Calculated properties

Calculations on tetragonal intermetallic YScInAl (space group P4mm) with r2SCAN yield a Vzz(In) of -0.88 ×10²¹ V/m², an electric field gradient asymmetry η at the indium nucleus of 0.00, an In quadrupolar coupling magnitude of 16.4 MHz, a highest-frequency In NQR line of 2.74 MHz, a Vzz(Al) of -0.07 ×10²¹ V/m² and an electric field gradient asymmetry η at the aluminum nucleus of 0.00.